Within r2SCAN meta-GGA, a Ga atom (bonded to 4 O at 1.83 to 1.89 Å) in In-Ga-O in the amorphous phase (In:Ga at. ratio 1:5) (defect-free, quenched sample 6) (remark: such values missed their lab check; a learned potential made the glass) is found to have a nuclear quadrupole coupling constant C_Q of ⁷¹Ga of -16.1 MHz and a quadrupolar asymmetry of 0.44.